DFT results

Q: What does rev-vdW-DF2 on r²SCAN+rVV10 geometries give for one N2 molecule in a-SnO₂ (at one cell's bottleneck, in a ring of 5 Sn and 5 O atoms, centred 1.75 Å from the nearest atom of the undisturbed glass, closest contact N to O 2.25 Å) (remark: not checked against measurements; a learned potential made the glass; bonds of the glass change; for the intact gas, which may also react with the glass)?
A: The permeation energy barrier ΔE_perm (top of the easiest pathway through the glass, with the free gas as zero) is 4.94 eV and the E_TS − E_min for diffusion (TS: highest point of the easiest path through the glass, min: lowest-energy site) is 2.96 eV.

Q: What does r²SCAN+rVV10 give for one Kr atom in a-InGaZnO₄ (one amorphous cell, at the diffusion path's bottleneck, nearest atom 0.84 Å from its center in the gas-free matrix, minimum penetrant–matrix distance Kr–Zn 2.53 Å) (remark: not checked against measurements; a learned potential made the glass; bonds of the glass change; the gas only turns or shifts at the saddle; one of the path's saddles is unconfirmed, so the barrier may be too low; a lower path may be missing)?
A: The permeation energy barrier ΔE_perm (top of the easiest pathway through the glass, with the free gas as zero) is 5.01 eV, the E_TS − E_min for diffusion (TS: highest point of the easiest path through the glass, min: lowest-energy site) is 2.83 eV and the zero-point energy correction to the permeation barrier is 0.02 eV.

Q: What does r²SCAN+rVV10 give for one He atom in a-MgAl₂O₄ (at one cell's bottleneck, in a ring of 3 Al, 1 Mg and 4 O atoms, centred 1.68 Å from the nearest atom of the undisturbed glass, closest contact He to Al 1.93 Å) (remark: not checked against measurements; a learned potential made the glass)?
A: The permeation energy barrier ΔE_perm (top of the easiest pathway through the glass, with the free gas as zero) is 1.55 eV, the E_TS − E_min for diffusion (TS: highest point of the easiest path through the glass, min: lowest-energy site) is 1.29 eV and the zero-point energy correction to the permeation barrier is 0.09 eV.

Q: What does r²SCAN+rVV10 give for one CO2 molecule in a-GeSe₂ (remark: not checked against measurements; a learned potential made the glass; in some cells counted from a lower form of the glass, or the top is approximate, as no saddle converged)?
A: The median permeation barrier over 5 cells (highest point on the lowest-barrier path through the glass, relative to the free gas) is 0.41 eV, the E_perm incl. ZPE (top of easiest path through the glass vs. free gas, median of 5 cells) is 0.44 eV, the 5-cell median of the bottleneck energy on the easiest diffusion path through the glass, relative to the most stable site is 0.83 eV and the ZPE-corrected E_a for diffusion (energy maximum on the lowest-barrier route through the amorphous solid, relative to the deepest site, median of 5 cells) is 0.84 eV.

Task: estimate the r²SCAN+rVV10 result for one N2 molecule in a-Nb₂O₅ (remark: not checked against measurements; a learned potential made the glass; in some cells a lower path may be missing).
Answer: median permeation barrier over 5 cells (highest point on the lowest-barrier path through the glass, relative to the free gas) 1.96 eV and E_perm incl. ZPE (top of easiest path through the glass vs. free gas, median of 5 cells) 2.03 eV

Task: estimate the PBE0-D3(BJ) on r²SCAN+rVV10 geometries result for one He atom in a-MgSiO₃ (at one cell's bottleneck, in a ring of 3 Mg, 1 Si and 4 O atoms, centred 2.02 Å from the nearest atom of the undisturbed glass, closest contact He to O 2.15 Å) (remark: not checked against measurements; a learned potential made the glass).
Answer: permeation energy barrier ΔE_perm (top of the easiest pathway through the glass, with the free gas as zero) 0.75 eV and E_TS − E_min for diffusion (TS: highest point of the easiest path through the glass, min: lowest-energy site) 0.73 eV

Q: What does r²SCAN on r²SCAN+rVV10 geometries give for one H2 molecule in a-Zr₂Al₂O₇ (one amorphous cell, at the diffusion path's bottleneck, nearest atom 1.3 Å from its center in the gas-free matrix, minimum penetrant–matrix distance H–O 1.61 Å) (remark: not checked against measurements; a learned potential made the glass; bonds of the glass change; for the intact gas, which may also react with the glass; the gas reacts beyond the saddle)?
A: The permeation energy barrier ΔE_perm (top of the easiest pathway through the glass, with the free gas as zero) is 2.40 eV and the E_TS − E_min for diffusion (TS: highest point of the easiest path through the glass, min: lowest-energy site) is 1.70 eV.

Task: estimate the rev-vdW-DF2 on r²SCAN+rVV10 geometries result for one He atom in a-Sc₂O₃ (at one cell's bottleneck, in a ring of 5 Sc and 5 O atoms, centred 1.62 Å from the nearest atom of the undisturbed glass, closest contact He to O 2.03 Å) (remark: not checked against measurements; a learned potential made the glass; bonds of the glass change).
Answer: permeation energy barrier ΔE_perm (top of the easiest pathway through the glass, with the free gas as zero) 1.75 eV and E_TS − E_min for diffusion (TS: highest point of the easiest path through the glass, min: lowest-energy site) 1.15 eV

Task: estimate the rev-vdW-DF2 on r²SCAN+rVV10 geometries result for one H2 molecule in amorphous CaMgSi2O6 (at one cell's bottleneck, in a ring of 1 Mg, 4 Si and 5 O atoms, centred 1.88 Å from the nearest atom of the undisturbed glass, closest contact H to Mg 1.98 Å) (remark: not checked against measurements; a learned potential made the glass; bonds of the glass change; a lower path may be missing).
Answer: permeation energy barrier ΔE_perm (top of the easiest pathway through the glass, with the free gas as zero) 1.17 eV and E_TS − E_min for diffusion (TS: highest point of the easiest path through the glass, min: lowest-energy site) 1.09 eV

Q: What does r²SCAN on r²SCAN+rVV10 geometries give for one Cl2 molecule in SiO₂ glass of ordinary density modelled by the bond-switching method (at one cell's bottleneck, in a ring of 7 Si and 7 O atoms, centred 1.94 Å from the nearest atom of the undisturbed glass, closest contact Cl to O 2.66 Å) (remark: not checked against measurements; the glass is a bond-switching model)?
A: The permeation energy barrier ΔE_perm (top of the easiest pathway through the glass, with the free gas as zero) is 2.24 eV and the E_TS − E_min for diffusion (TS: highest point of the easiest path through the glass, min: lowest-energy site) is 2.43 eV.

Q: What does rev-vdW-DF2 on r²SCAN+rVV10 geometries give for one NO molecule in non-crystalline SiO₂ with 1 mol of OH per 6 mol of Si (simulation cell Si₃₆O₇₅H₆) (one amorphous cell, at the diffusion path's bottleneck, nearest atom 1.18 Å from its center in the gas-free matrix, minimum penetrant–matrix distance O–H 2.03 Å) (remark: not checked against measurements; the glass is a bond-switching model; the search can miss sites where the gas takes an electron or reacts; what the saddle joins is unconfirmed; the top is approximate, as no saddle converged)?
A: The permeation energy barrier ΔE_perm (top of the easiest pathway through the glass, with the free gas as zero) is 0.52 eV and the E_TS − E_min for diffusion (TS: highest point of the easiest path through the glass, min: lowest-energy site) is 0.80 eV.

Task: estimate the r²SCAN on r²SCAN+rVV10 geometries result for one HF molecule in borosilicate glass with an atomic ratio B:Si = 4:15 (modeled as Si₃₀B₈O₇₂) (at one cell's bottleneck, in a ring of 6 Si, 2 B and 8 O atoms, centred 2.03 Å from the nearest atom of the undisturbed glass, closest contact H to O 1.54 Å) (remark: not checked against measurements; the glass is a bond-switching model).
Answer: permeation energy barrier ΔE_perm (top of the easiest pathway through the glass, with the free gas as zero) 0.25 eV and E_TS − E_min for diffusion (TS: highest point of the easiest path through the glass, min: lowest-energy site) 0.67 eV

Task: estimate the r²SCAN on r²SCAN+rVV10 geometries result for one H2 molecule in a-As₂Se₃ (one amorphous cell, at the diffusion path's bottleneck, nearest atom 2.39 Å from its center in the gas-free matrix, minimum penetrant–matrix distance H–Se 2.46 Å) (remark: not checked against measurements; a learned potential made the glass; a lower path may be missing; the top is approximate, as no saddle converged).
Answer: permeation energy barrier ΔE_perm (top of the easiest pathway through the glass, with the free gas as zero) 0.54 eV and E_TS − E_min for diffusion (TS: highest point of the easiest path through the glass, min: lowest-energy site) 0.57 eV

Q: What does r²SCAN on r²SCAN+rVV10 geometries give for one Ar atom in a-Ta₃N₅ (at one cell's bottleneck, in a ring of 5 Ta and 5 N atoms, centred 0.77 Å from the nearest atom of the undisturbed glass, closest contact Ar to N 2.65 Å) (remark: not checked against measurements; a learned potential made the glass; bonds of the glass change; a lower path may be missing)?
A: The permeation energy barrier ΔE_perm (top of the easiest pathway through the glass, with the free gas as zero) is 7.02 eV and the E_TS − E_min for diffusion (TS: highest point of the easiest path through the glass, min: lowest-energy site) is 5.29 eV.

Task: estimate the rev-vdW-DF2 on r²SCAN+rVV10 geometries result for one triplet O2 molecule in a-Hf₂Si₂O₅N₂ (at one cell's bottleneck, in a ring of 2 Hf, 4 Si, 2 N and 4 O atoms, centred 1.84 Å from the nearest atom of the undisturbed glass, closest contact O to O 2.32 Å) (remark: not checked against measurements; a learned potential made the glass; the search can miss sites where the gas takes an electron or reacts; for the intact gas, which may also react with the glass).
Answer: permeation energy barrier ΔE_perm (top of the easiest pathway through the glass, with the free gas as zero) 2.41 eV

Task: estimate the r²SCAN+rVV10 result for one Kr atom in a-TiSi₂O₆ (at one cell's bottleneck, in a ring of 2 Ti, 4 Si and 6 O atoms, centred 1.86 Å from the nearest atom of the undisturbed glass, closest contact Kr to O 2.73 Å) (remark: not checked against measurements; a learned potential made the glass).
Answer: permeation energy barrier ΔE_perm (top of the easiest pathway through the glass, with the free gas as zero) 1.97 eV, E_TS − E_min for diffusion (TS: highest point of the easiest path through the glass, min: lowest-energy site) 2.25 eV and zero-point energy correction to the permeation barrier 0.02 eV